Calculated properties

[r²SCAN] tungsten carbide (W2C) (P-31m, trigonal), vacancy-mediated Cr diffusion, occupying the W lattice site, associated with a missing W atom: Bader charge of Cr (at the transition state) = 0.84 e, magnetic moment of Cr (at the transition state) = 1.32 μB, relaxation volume (at the transition state) = -6.0 Å³, shortest Cr-C distance (at the transition state) = 1.98 Å, shortest Cr-W distance (at the transition state) = 2.46 Å
[r²SCAN] iridium oxide (IrO2) (P42/mnm, tetragonal), Cr_i diffusion: Bader charge of Cr (at the transition state) = 1.67 e, magnetic moment of Cr (at the transition state) = 2.27 μB, relaxation volume (at the transition state) = 11.4 Å³, shortest Cr-O distance (at the transition state) = 1.90 Å, shortest Cr-Ir distance (at the transition state) = 2.42 Å
[r²SCAN] tungsten carbide (WC) (P-6m2, hexagonal), Cr_i diffusion: Bader charge of Cr (in the lowest state) = 0.33 e, magnetic moment of Cr (in the lowest state) = 0 μB, relaxation volume (in the lowest state) = 15.4 Å³, shortest Cr-C distance (in the lowest state) = 1.88 Å, shortest Cr-W distance (in the lowest state) = 2.32 Å
[r²SCAN] Rh (Fm-3m, cubic), cleavage fracture on a (111) plane decorated with Cr_Rh substitutional defects, 4.0 Cr atoms/nm² (1 per 4 primitive surface cells), charge-neutral supercell, cleaved between atomic layers 2.19 Å apart, Cr on the relaxed cleavage surface (remark: r2SCAN probably overstates the clean faces' magnetism): Bader charge of Cr = 0.90 e, shortest Cr-Rh distance = 2.687 Å, height of Cr above the outermost host atom = 0.04 Å, magnetic moment of Cr = 3.07 μB
[r²SCAN] molybdenum carbide (Mo2C) (Pbcn, orthorhombic), Cr_i diffusion, setting with a shortest and b longest: Bader charge of Cr (at the transition state) = 0.38 e, magnetic moment of Cr (at the transition state) = 0 μB, relaxation volume (at the transition state) = 14.3 Å³, shortest Cr-Mo distance (at the transition state) = 2.13 Å, shortest Cr-C distance (at the transition state) = 2.15 Å